Simulation summary

zinc-blende MgSe, temperature: 300, mass of: Mg, mass: 79.0 by Boltzmann equation in r2SCAN+rVV10, with Mg's mass set to 79 → coherence fraction κC/(κP + κC) at 300 K from r2SCAN BTE calculations with one element's mass modified 0.81 %, four-phonon scattering fraction for heat-carrying modes at 300 K from the Boltzmann transport equation with r2SCAN and an altered atomic mass for one element 13.7 %, Λ50 at 300 K (phonon BTE, r2SCAN, mass of one element changed) 62.4 nm, κL along a at 300 K (BTE, r2SCAN, one element's mass modified) 16.01 W m-1 K-1, r2SCAN lattice thermal conductivity κ_lat in the b direction at 300 K from the Boltzmann transport equation with one element's mass altered 16.01 W m-1 K-1, phonon thermal conductivity in the c direction at 300 K from the BTE with r2SCAN force constants and one element assigned a different mass 16.01 W m-1 K-1
MgIn₂SnP₄ in I-42m, temperature: 300, mass of: Mg, mass: 112.4 by Boltzmann equation in r2SCAN+rVV10, with Mg's mass set to 112.4 → coherence fraction κC/(κP + κC) at 300 K from r2SCAN BTE calculations with one element's mass modified 0.33 %, four-phonon scattering fraction for heat-carrying modes at 300 K from the Boltzmann transport equation with r2SCAN and an altered atomic mass for one element 15.9 %, Λ50 at 300 K (phonon BTE, r2SCAN, mass of one element changed) 430.2 nm, κL along a at 300 K (BTE, r2SCAN, one element's mass modified) 30.13 W m-1 K-1, r2SCAN lattice thermal conductivity κ_lat in the b direction at 300 K from the Boltzmann transport equation with one element's mass altered 30.13 W m-1 K-1, phonon thermal conductivity in the c direction at 300 K from the BTE with r2SCAN force constants and one element assigned a different mass 30.58 W m-1 K-1
ZrW₂N₄ in Pbcn, temperature: 300, mass of: N, mass: 31.0 by Boltzmann equation in r2SCAN, with N's mass set to 31 → coherence fraction κC/(κP + κC) at 300 K from r2SCAN BTE calculations with one element's mass modified 1.51 %, four-phonon scattering fraction for heat-carrying modes at 300 K from the Boltzmann transport equation with r2SCAN and an altered atomic mass for one element 4.6 %, Λ50 at 300 K (phonon BTE, r2SCAN, mass of one element changed) 64.4 nm, κL along a at 300 K (BTE, r2SCAN, one element's mass modified) 7.85 W m-1 K-1, r2SCAN lattice thermal conductivity κ_lat in the b direction at 300 K from the Boltzmann transport equation with one element's mass altered 21.22 W m-1 K-1, phonon thermal conductivity in the c direction at 300 K from the BTE with r2SCAN force constants and one element assigned a different mass 25.73 W m-1 K-1
Ru₃IrHgSb₉Te₃ in R3, temperature: 300, mass of: Hg, mass: 300.0 by Boltzmann equation in r2SCAN, with Hg's mass set to 300 → coherence fraction κC/(κP + κC) at 300 K from r2SCAN BTE calculations with one element's mass modified 2.20 %, four-phonon scattering fraction for heat-carrying modes at 300 K from the Boltzmann transport equation with r2SCAN and an altered atomic mass for one element 8.2 %, Λ50 at 300 K (phonon BTE, r2SCAN, mass of one element changed) 60.3 nm, κL along a at 300 K (BTE, r2SCAN, one element's mass modified) 4.73 W m-1 K-1, r2SCAN lattice thermal conductivity κ_lat in the b direction at 300 K from the Boltzmann transport equation with one element's mass altered 4.73 W m-1 K-1, phonon thermal conductivity in the c direction at 300 K from the BTE with r2SCAN force constants and one element assigned a different mass 5.07 W m-1 K-1
PtSn₃O₈ in Cmmm, temperature: 300, mass of: O, mass: 32.3 by Boltzmann equation in r2SCAN, with O's mass set to 32.3 → coherence fraction κC/(κP + κC) at 300 K from r2SCAN BTE calculations with one element's mass modified 1.06 %, four-phonon scattering fraction for heat-carrying modes at 300 K from the Boltzmann transport equation with r2SCAN and an altered atomic mass for one element 8.0 %, Λ50 at 300 K (phonon BTE, r2SCAN, mass of one element changed) 69.5 nm, κL along a at 300 K (BTE, r2SCAN, one element's mass modified) 23.91 W m-1 K-1, r2SCAN lattice thermal conductivity κ_lat in the b direction at 300 K from the Boltzmann transport equation with one element's mass altered 23.09 W m-1 K-1, phonon thermal conductivity in the c direction at 300 K from the BTE with r2SCAN force constants and one element assigned a different mass 38.18 W m-1 K-1
CaWN₂ in P6₃/mmc, temperature: 300, mass of: W, mass: 96.0 by Boltzmann equation in r2SCAN, with W's mass set to 96 → coherence fraction κC/(κP + κC) at 300 K from r2SCAN BTE calculations with one element's mass modified 0.16 %, four-phonon scattering fraction for heat-carrying modes at 300 K from the Boltzmann transport equation with r2SCAN and an altered atomic mass for one element 3.5 %, Λ50 at 300 K (phonon BTE, r2SCAN, mass of one element changed) 113.7 nm, κL along a at 300 K (BTE, r2SCAN, one element's mass modified) 82.41 W m-1 K-1, r2SCAN lattice thermal conductivity κ_lat in the b direction at 300 K from the Boltzmann transport equation with one element's mass altered 82.41 W m-1 K-1, phonon thermal conductivity in the c direction at 300 K from the BTE with r2SCAN force constants and one element assigned a different mass 36.49 W m-1 K-1
GaSiCN in R3m, temperature: 300, mass of: Si, mass: 72.6 by Boltzmann equation in r2SCAN, with Si's mass set to 72.6 → coherence fraction κC/(κP + κC) at 300 K from r2SCAN BTE calculations with one element's mass modified 0.00 %, four-phonon scattering fraction for heat-carrying modes at 300 K from the Boltzmann transport equation with r2SCAN and an altered atomic mass for one element 3.0 %, Λ50 at 300 K (phonon BTE, r2SCAN, mass of one element changed) 270.2 nm, κL along a at 300 K (BTE, r2SCAN, one element's mass modified) 199.35 W m-1 K-1, r2SCAN lattice thermal conductivity κ_lat in the b direction at 300 K from the Boltzmann transport equation with one element's mass altered 199.35 W m-1 K-1, phonon thermal conductivity in the c direction at 300 K from the BTE with r2SCAN force constants and one element assigned a different mass 171.95 W m-1 K-1
YScH2O2 in P-4m2, temperature: 300, mass of: Sc, mass: 88.9 by Boltzmann equation in r2SCAN, with Sc's mass set to 88.9 → coherence fraction κC/(κP + κC) at 300 K from r2SCAN BTE calculations with one element's mass modified 2.43 %, four-phonon scattering fraction for heat-carrying modes at 300 K from the Boltzmann transport equation with r2SCAN and an altered atomic mass for one element 5.6 %, Λ50 at 300 K (phonon BTE, r2SCAN, mass of one element changed) 38.2 nm, κL along a at 300 K (BTE, r2SCAN, one element's mass modified) 10.03 W m-1 K-1, r2SCAN lattice thermal conductivity κ_lat in the b direction at 300 K from the Boltzmann transport equation with one element's mass altered 10.03 W m-1 K-1, phonon thermal conductivity in the c direction at 300 K from the BTE with r2SCAN force constants and one element assigned a different mass 8.78 W m-1 K-1
ZnBeSe2 in P-4m2, temperature: 300, mass of: Zn, mass: 9.0 by Boltzmann equation in r2SCAN+rVV10, with Zn's mass set to 9 → coherence fraction κC/(κP + κC) at 300 K from r2SCAN BTE calculations with one element's mass modified 0.00 %, four-phonon scattering fraction for heat-carrying modes at 300 K from the Boltzmann transport equation with r2SCAN and an altered atomic mass for one element 10.0 %, Λ50 at 300 K (phonon BTE, r2SCAN, mass of one element changed) 109.6 nm, κL along a at 300 K (BTE, r2SCAN, one element's mass modified) 52.83 W m-1 K-1, r2SCAN lattice thermal conductivity κ_lat in the b direction at 300 K from the Boltzmann transport equation with one element's mass altered 52.83 W m-1 K-1, phonon thermal conductivity in the c direction at 300 K from the BTE with r2SCAN force constants and one element assigned a different mass 45.20 W m-1 K-1
LuZnAlC₂ in P3m1, temperature: 300, mass of: C, mass: 3.0 by Boltzmann equation in r2SCAN, with C's mass set to 3 → coherence fraction κC/(κP + κC) at 300 K from r2SCAN BTE calculations with one element's mass modified 0.49 %, four-phonon scattering fraction for heat-carrying modes at 300 K from the Boltzmann transport equation with r2SCAN and an altered atomic mass for one element 4.8 %, Λ50 at 300 K (phonon BTE, r2SCAN, mass of one element changed) 108.2 nm, κL along a at 300 K (BTE, r2SCAN, one element's mass modified) 24.22 W m-1 K-1, r2SCAN lattice thermal conductivity κ_lat in the b direction at 300 K from the Boltzmann transport equation with one element's mass altered 24.22 W m-1 K-1, phonon thermal conductivity in the c direction at 300 K from the BTE with r2SCAN force constants and one element assigned a different mass 17.01 W m-1 K-1
AgCu₂TaTe₄ in P-42m, temperature: 300, mass of: Ag, mass: 197.0 by Boltzmann equation in r2SCAN, with Ag's mass set to 197 → coherence fraction κC/(κP + κC) at 300 K from r2SCAN BTE calculations with one element's mass modified 1.46 %, four-phonon scattering fraction for heat-carrying modes at 300 K from the Boltzmann transport equation with r2SCAN and an altered atomic mass for one element 9.6 %, Λ50 at 300 K (phonon BTE, r2SCAN, mass of one element changed) 105.2 nm, κL along a at 300 K (BTE, r2SCAN, one element's mass modified) 3.08 W m-1 K-1, r2SCAN lattice thermal conductivity κ_lat in the b direction at 300 K from the Boltzmann transport equation with one element's mass altered 3.08 W m-1 K-1, phonon thermal conductivity in the c direction at 300 K from the BTE with r2SCAN force constants and one element assigned a different mass 2.26 W m-1 K-1
ordered Hf₀.₅Zr₀.₅O₂ in I-4m2, temperature: 300, mass of: Hf, mass: 91.2 by Boltzmann equation in r2SCAN, with Hf's mass set to 91.2 → coherence fraction κC/(κP + κC) at 300 K from r2SCAN BTE calculations with one element's mass modified 6.60 %, four-phonon scattering fraction for heat-carrying modes at 300 K from the Boltzmann transport equation with r2SCAN and an altered atomic mass for one element 11.3 %, Λ50 at 300 K (phonon BTE, r2SCAN, mass of one element changed) 28.4 nm, κL along a at 300 K (BTE, r2SCAN, one element's mass modified) 15.50 W m-1 K-1, r2SCAN lattice thermal conductivity κ_lat in the b direction at 300 K from the Boltzmann transport equation with one element's mass altered 15.50 W m-1 K-1, phonon thermal conductivity in the c direction at 300 K from the BTE with r2SCAN force constants and one element assigned a different mass 7.81 W m-1 K-1
ZnGeN₂ in I-42d, temperature: 300, mass of: N, mass: 3.5 by Boltzmann equation in r2SCAN, with N's mass set to 3.5 → coherence fraction κC/(κP + κC) at 300 K from r2SCAN BTE calculations with one element's mass modified 0.36 %, four-phonon scattering fraction for heat-carrying modes at 300 K from the Boltzmann transport equation with r2SCAN and an altered atomic mass for one element 2.4 %, Λ50 at 300 K (phonon BTE, r2SCAN, mass of one element changed) 434.0 nm, κL along a at 300 K (BTE, r2SCAN, one element's mass modified) 75.42 W m-1 K-1, r2SCAN lattice thermal conductivity κ_lat in the b direction at 300 K from the Boltzmann transport equation with one element's mass altered 75.42 W m-1 K-1, phonon thermal conductivity in the c direction at 300 K from the BTE with r2SCAN force constants and one element assigned a different mass 88.09 W m-1 K-1
π-LuBO₃, temperature: 300, mass of: O, mass: 4.0 by Boltzmann equation in r2SCAN, with O's mass set to 4 → coherence fraction κC/(κP + κC) at 300 K from r2SCAN BTE calculations with one element's mass modified 4.81 %, four-phonon scattering fraction for heat-carrying modes at 300 K from the Boltzmann transport equation with r2SCAN and an altered atomic mass for one element 10.5 %, Λ50 at 300 K (phonon BTE, r2SCAN, mass of one element changed) 115.2 nm, κL along a at 300 K (BTE, r2SCAN, one element's mass modified) 7.20 W m-1 K-1, r2SCAN lattice thermal conductivity κ_lat in the b direction at 300 K from the Boltzmann transport equation with one element's mass altered 6.26 W m-1 K-1, phonon thermal conductivity in the c direction at 300 K from the BTE with r2SCAN force constants and one element assigned a different mass 8.03 W m-1 K-1
K₈SnSb₄ in Fd-3m, temperature: 300, mass of: K, mass: 133.0 by Boltzmann equation in r2SCAN, with K's mass set to 133 → coherence fraction κC/(κP + κC) at 300 K from r2SCAN BTE calculations with one element's mass modified 17.00 %, four-phonon scattering fraction for heat-carrying modes at 300 K from the Boltzmann transport equation with r2SCAN and an altered atomic mass for one element 6.0 %, Λ50 at 300 K (phonon BTE, r2SCAN, mass of one element changed) 34.3 nm, κL along a at 300 K (BTE, r2SCAN, one element's mass modified) 0.53 W m-1 K-1, r2SCAN lattice thermal conductivity κ_lat in the b direction at 300 K from the Boltzmann transport equation with one element's mass altered 0.53 W m-1 K-1, phonon thermal conductivity in the c direction at 300 K from the BTE with r2SCAN force constants and one element assigned a different mass 0.53 W m-1 K-1
2H-WS₂ in P6₃/mmc, temperature: 300, mass of: W, mass: 96.0 by Boltzmann equation in r2SCAN+D4, with W's mass set to 96 → coherence fraction κC/(κP + κC) at 300 K from r2SCAN BTE calculations with one element's mass modified 0.03 %, four-phonon scattering fraction for heat-carrying modes at 300 K from the Boltzmann transport equation with r2SCAN and an altered atomic mass for one element 2.6 %, Λ50 at 300 K (phonon BTE, r2SCAN, mass of one element changed) 215.2 nm, κL along a at 300 K (BTE, r2SCAN, one element's mass modified) 136.98 W m-1 K-1, r2SCAN lattice thermal conductivity κ_lat in the b direction at 300 K from the Boltzmann transport equation with one element's mass altered 136.98 W m-1 K-1, phonon thermal conductivity in the c direction at 300 K from the BTE with r2SCAN force constants and one element assigned a different mass 3.55 W m-1 K-1